Simulation summary

With r2SCAN, we obtain for cubic NiSiTi in F-43m a mean net atomic charge of Ti from Bader analysis of 1.48 e, a mean net atomic charge of Ni from Bader analysis of -1.13 e and a mean net atomic charge of Si from Bader analysis of -0.35 e.
With r2SCAN, we obtain for tetragonal Ba2Bi2KO7 in I4mm a mean net atomic charge of K from Bader analysis of 0.84 e, a mean net atomic charge of Ba from Bader analysis of 1.60 e, a mean net atomic charge of Bi from Bader analysis of 2.38 e and a mean net atomic charge of O from Bader analysis of -1.26 e.
With r2SCAN, we obtain for monoclinic CuNNi4 in C2/c a mean net atomic charge of Ni from Bader analysis of 0.28 e, a mean net atomic charge of Cu from Bader analysis of 0.04 e and a mean net atomic charge of N from Bader analysis of -1.14 e.
Calculations on monoclinic HfKRbS3 in C2/c with r2SCAN+rVV10 yield a mean net atomic charge of Rb from Bader analysis of 0.84 e, a mean net atomic charge of K from Bader analysis of 0.81 e, a mean net atomic charge of Hf from Bader analysis of 2.18 e and a mean net atomic charge of S from Bader analysis of -1.28 e.
With r2SCAN+rVV10, we obtain for MgZnTe2 in Pna21 a mean net atomic charge of Mg from Bader analysis of 1.60 e, a mean net atomic charge of Zn from Bader analysis of 0.62 e and a mean net atomic charge of Te from Bader analysis of -1.11 e.
With r2SCAN+U, we obtain for orthorhombic NiO2Rh in Pmmm a mean net atomic charge of Ni from Bader analysis of 1.04 e, a mean net atomic charge of Rh from Bader analysis of 0.96 e and a mean net atomic charge of O from Bader analysis of -1.00 e.
Calculations on tetragonal ordered Sn0.25Ge0.25Si0.5 in I-42d with r2SCAN yield a mean net atomic charge of Sn from Bader analysis of 0.23 e, a mean net atomic charge of Ge from Bader analysis of -0.28 e and a mean net atomic charge of Si from Bader analysis of 0.02 e.
With r2SCAN, we obtain for rhombohedral Ag3Bi3NpS8 in R-3m a mean net atomic charge of Ag from Bader analysis of 0.50 e, a mean net atomic charge of Bi from Bader analysis of 1.35 e, a mean net atomic charge of Np from Bader analysis of 2.02 e and a mean net atomic charge of S from Bader analysis of -0.95 e.
With r2SCAN, we obtain for Y2Au3Al in Fmmm a mean net atomic charge of Y from Bader analysis of 1.78 e, a mean net atomic charge of Au from Bader analysis of -1.61 e and a mean net atomic charge of Al from Bader analysis of 1.27 e.
With r2SCAN, we obtain for tetragonal Ga2InIr3 in P4/mmm a mean net atomic charge of Ir from Bader analysis of -0.89 e, a mean net atomic charge of In from Bader analysis of 0.85 e and a mean net atomic charge of Ga from Bader analysis of 0.91 e.
Calculations on monoclinic Ba2Ir2Sn in C2/c with r2SCAN yield a mean net atomic charge of Ba from Bader analysis of 1.19 e, a mean net atomic charge of Ir from Bader analysis of -1.19 e and a mean net atomic charge of Sn from Bader analysis of 0.00 e.
With r2SCAN, we obtain for orthorhombic NiSi2Zr in Immm a mean net atomic charge of Zr from Bader analysis of 1.57 e, a mean net atomic charge of Ni from Bader analysis of -1.12 e and a mean net atomic charge of Si from Bader analysis of -0.23 e.
With r2SCAN, we obtain for tetragonal CuMnNi2 in P4/mmm a mean net atomic charge of Mn from Bader analysis of 0.68 e, a mean net atomic charge of Ni from Bader analysis of -0.26 e and a mean net atomic charge of Cu from Bader analysis of -0.16 e.
Calculations on hexagonal BFe4Tm in P6/mmm with r2SCAN yield a mean net atomic charge of Tm from Bader analysis of 1.56 e, a mean net atomic charge of Fe from Bader analysis of -0.18 e and a mean net atomic charge of B from Bader analysis of -0.85 e.
Calculations on cubic AlNNa3O9P3 in P2_13 with r2SCAN yield a mean net atomic charge of Na from Bader analysis of 0.90 e, a mean net atomic charge of Al from Bader analysis of 2.62 e, a mean net atomic charge of P from Bader analysis of 3.82 e, a mean net atomic charge of O from Bader analysis of -1.62 e and a mean net atomic charge of N from Bader analysis of -2.25 e.
With r2SCAN, we obtain for monoclinic F2O2Rb2 in P2_1/c a mean net atomic charge of Rb from Bader analysis of 0.89 e, a mean net atomic charge of O from Bader analysis of -0.01 e and a mean net atomic charge of F from Bader analysis of -0.88 e.
With r2SCAN, we obtain for monoclinic Ba3CaN6Pa2 in C2/m a mean net atomic charge of Ba from Bader analysis of 1.33 e, a mean net atomic charge of Ca from Bader analysis of 1.48 e, a mean net atomic charge of Pa from Bader analysis of 2.49 e and a mean net atomic charge of N from Bader analysis of -1.74 e.
With r2SCAN, we obtain for tetragonal MnPdSc2 in P4/mmm a mean net atomic charge of Sc from Bader analysis of 1.45 e, a mean net atomic charge of Mn from Bader analysis of -1.14 e and a mean net atomic charge of Pd from Bader analysis of -1.76 e.
Calculations on cubic Ru2SbSc in Fm-3m with r2SCAN yield a mean net atomic charge of Sc from Bader analysis of 1.51 e, a mean net atomic charge of Ru from Bader analysis of -0.83 e and a mean net atomic charge of Sb from Bader analysis of 0.15 e.
With r2SCAN+rVV10, we obtain for monoclinic Ca3Se8Y4 in C2/m a mean net atomic charge of Ca from Bader analysis of 1.45 e, a mean net atomic charge of Y from Bader analysis of 1.85 e and a mean net atomic charge of Se from Bader analysis of -1.47 e.
With r2SCAN, we obtain for tetragonal NiRhSn in P4/nmm a mean net atomic charge of Ni from Bader analysis of -0.12 e, a mean net atomic charge of Rh from Bader analysis of -0.49 e and a mean net atomic charge of Sn from Bader analysis of 0.61 e.
With r2SCAN, we obtain for GdCoAl5 in P4/mmm a mean net atomic charge of Gd from Bader analysis of 1.03 e, a mean net atomic charge of Co from Bader analysis of -3.90 e and a mean net atomic charge of Al from Bader analysis of 0.57 e.
With r2SCAN, we obtain for trigonal CInMnMo in P-3m1 a mean net atomic charge of Mo from Bader analysis of 0.77 e, a mean net atomic charge of Mn from Bader analysis of 0.82 e, a mean net atomic charge of In from Bader analysis of -0.15 e and a mean net atomic charge of C from Bader analysis of -1.44 e.
Calculations on tetragonal AuLa2O2 in I4/mmm with r2SCAN yield a mean net atomic charge of La from Bader analysis of 1.97 e, a mean net atomic charge of Au from Bader analysis of -1.25 e and a mean net atomic charge of O from Bader analysis of -1.35 e.